Calculated properties

1. Ti6C5 (C2/m), dilute Ir dopant: r²SCAN solution energy of Ir 1.49 eV, heat of solution of iridium at its solubility limit 2.38 eV, lattice volume change per dissolved iridium atom -1.8 Å3
2. Hf4ZrN5 (I4/m), dilute Ir solute: r²SCAN solution energy of Ir 2.62 eV, heat of solution of iridium at its solubility limit 3.05 eV, lattice volume change per dissolved iridium atom 5.9 Å3
3. ScZr5N4 (C2/m), dilute Ir dopant: r²SCAN solution energy of Ir 1.76 eV, heat of solution of iridium at its solubility limit 3.81 eV, lattice volume change per dissolved iridium atom 17.4 Å3
4. FeB-type HfSi (Pnma), dilute Ir solute: r²SCAN solution energy of Ir -0.78 eV, heat of solution of iridium at its solubility limit 0.99 eV, lattice volume change per dissolved iridium atom 7.1 Å3
5. Ta4Nb2C5 (C2/m), dilute Ir dopant: r²SCAN solution energy of Ir 2.63 eV, heat of solution of iridium at its solubility limit 3.32 eV, lattice volume change per dissolved iridium atom -1.2 Å3
6. hexagonal tantalum disilicide, dilute Ir dopant: r²SCAN solution energy of Ir -0.02 eV, heat of solution of iridium at its solubility limit 1.75 eV, lattice volume change per dissolved iridium atom -4.2 Å3, solute–vacancy binding energy of iridium 0.87 eV
7. MgHf5N6 (C2/m), dilute Ir solute: r²SCAN solution energy of Ir 3.20 eV, heat of solution of iridium at its solubility limit 3.64 eV, lattice volume change per dissolved iridium atom 9.1 Å3
8. Zr6N5 (C2/m), dilute Ir dopant: r²SCAN solution energy of Ir 2.42 eV, heat of solution of iridium at its solubility limit 4.39 eV, lattice volume change per dissolved iridium atom 17.9 Å3
9. V6Fe7 (R-3m), dilute Ir dopant: r²SCAN solution energy of Ir -1.12 eV, heat of solution of iridium at its solubility limit 0.95 eV, lattice volume change per dissolved iridium atom 3.2 Å3